{"formula": "amorphous form of InGaZnO₄", "case": "O atom (bonded to 1 In and 2 Ga; to 1 In and 3 Ga without the defect; 2.02 Å from the defect) at an O vacancy (charge 0; the missing O was bonded to 2 Ga and 1 Zn; nearest metals Ga at 1.3 Å, Zn at 1.9 Å, Ga at 2.5 Å, Ga at 3.1 Å and Zn at 3.4 Å)", "xc": "HSE06 on r²SCAN geometries", "remark": "such values missed their lab check; a learned potential made the glass", "nuclear quadrupole coupling constant C_Q of ¹⁷O [MHz]": 3.20}